Calculated properties

Calculations on Na3ReO4 in I-42m with GGA-PBEsol yield an electron effective mass of 2.68 m0.
Calculations on rhombohedral Zn2SiGeSe6 in R3 (+1.5% strain along the [0001] axis, no transverse cell relaxation) with r2SCAN+D3(BJ) yield a lowest q = 0 optical phonon frequency ν_opt (minus sign if imaginary) of 63.91 1/cm.
With GGA-PBEsol, we obtain for monoclinic Ba8P4SO in C2/m (remark: doubtful) a direction-averaged hole mass mh (harmonic mean) of 0.672 m0.
Calculations on BaMgAl3 in I-4m2 (+2% uniaxial strain along [100]) with GGA-PBEsol yield an atomic volume of 24.7 Å3/atom.